We ran DFT-r2SCAN on V$_{2}$TaC (space group No. 129) and found that its net moment is 0.00 μB/atom.
When β-FeP4 (space group C2/c) is calculated with fully quasi-harmonic phonons in HSE06 (with r²SCAN's k-mesh correction), the mean linear thermal expansion at 300 K in the full quasi-harmonic approximation by HSE06 is 5.9 10⁻⁶/K.
We ran r²SCAN+rVV10 on Ir$_{5}$Hf$_{3}$B$_{2}$ (space group No. 127) and found that its shear modulus is 143 GPa and its Young's modulus is 367 GPa.
We ran r²SCAN+rVV10 on Tl$_{3}$NaS$_{2}$ (space group No. 26) and found that its energy of formation is -0.59 eV/atom.
We ran DFT-r2SCAN on Ti$_{11}$O$_{18}$ (space group No. 1) and found that its shear modulus is 84 GPa and its Young's modulus is 223 GPa.
When the SnPb$_{4}$Te$_{5}$(10-17) surface (space group No. 166) is calculated with the study of adsorption in HSE06+D4 (starting from r²SCAN+rVV10's structures), the adsorption energy of O by HSE06+D4 is 1.66 eV, the adsorption energy of S by HSE06+D4 is 0.31 eV and the adsorption energy of O less that of S by HSE06+D4 is 1.354 eV.
When Bi4As2Se3 (space group P-3m1) is calculated with the RPA on parting layers (on PBEsol's orbitals, with r²SCAN+D4's spacing and relaxation), the exfoliation energy by the RPA is 28.2 meV/Å².
We ran r²SCAN+rVV10 on In2(CN2)3 (space group R-3c) and found that its depth of the self-trapped hole's level is 0.89 eV and its hole self-trapping energy is 0.224 eV.